Simulation summary

formula, case, theory, remark, mean energy of the second-lowest Nb d level in the conduction band (above the valence band edge) [eV], bottom of the second-lowest Nb d level in the conduction band (above the valence band edge) [eV], top of the second-lowest Nb d level in the conduction band (above the valence band edge) [eV], filling of the second-lowest Nb d level in the conduction band [%], share on Nb of the second-lowest Nb d level in the conduction band [%]
SnO2 (P42/mnm) at a substitutional Nb doping level of 5.7×10²⁰/cm³ (2.08% of Sn positions), "neutral dopants in a periodic supercell, undoped r2SCAN lattice parameters, without SOC", LAK on r²SCAN geometries, "not checked against measurements; dopant states pin the Fermi level, so the carrier count is an estimate", 2.99, 2.97, 3.01, 3, 69